Simulation summary

monoclinic InGa3Te10 (indium gallium telluride) (Cm) was studied in r2SCAN+D3(BJ), where its mean atomic volume equals 33.3 Å3/atom.
Within HSE06+D3(BJ), hexagonal NbSnS2Se2 (P-6m2) is found to have a mean atomic volume of 20.6 Å3/atom.